Within r²SCAN on HSE06 geometries, the (C(O) + Ge(Zr)) complex in monoclinic zirconia (charge -1, spin 1/2, on the O site with 4 Zr at a mean 2.21 Å, about C1 symmetry, nucleus: Zr with 6 O at 2.05 to 2.30 Å and 1 C at 2.37 Å, 2.37 Å from the atom with the most spin) (remark: this charge is never the stable one) is found to have a quadrupole coupling eQVzz/h of ⁹¹Zr of -29.5 MHz and a net spin on the atom (in its Voronoi cell) of 0.063 electrons.